DFT results

monoclinic HfO2, S_O-Sn_Hf pair, charge -1, spin 1/2, on the O site with 3 Hf at a mean 2.08 Å, about C1 symmetry, nucleus: Sn with 4 O at 2.04 to 2.27 Å and 1 S at 2.38 Å, part of the defect and with the most spin | HSE (remark: this charge is never the stable one; the isotropic part lacks core polarization) | smallest-magnitude principal value of the ¹¹⁹Sn hyperfine tensor -21575 MHz | intermediate-magnitude principal value of the ¹¹⁹Sn hyperfine tensor -21609 MHz | principal ¹¹⁹Sn hyperfine coupling constant of largest magnitude -21804 MHz
tetragonal rutile SnO2, Ag_Sn defect, charge 0, spin 1/2, about C2h symmetry, nucleus: Sn with 6 O at 2.06 to 2.07 Å, 5.73 Å from the atom with the most spin, mean of 4 alike | HSE (remark: the isotropic part lacks core polarization) | smallest-magnitude principal value of the ¹¹⁹Sn hyperfine tensor 9.48 MHz | intermediate-magnitude principal value of the ¹¹⁹Sn hyperfine tensor 9.83 MHz | principal ¹¹⁹Sn hyperfine coupling constant of largest magnitude 9.95 MHz
monoclinic Ga2O3, Sn_Ga-O_i pair, charge 0, spin 1/2, on the Ga site with 6 O at a mean 2.00 Å, about C1 symmetry, nucleus: Sn with 7 O at 2.04 to 2.20 Å, part of the defect, 2.2 Å from the atom with the most spin | HSE (remark: this charge is never the stable one; the isotropic part lacks core polarization) | smallest-magnitude principal value of the ¹¹⁹Sn hyperfine tensor 364 MHz | intermediate-magnitude principal value of the ¹¹⁹Sn hyperfine tensor 370 MHz | principal ¹¹⁹Sn hyperfine coupling constant of largest magnitude 405 MHz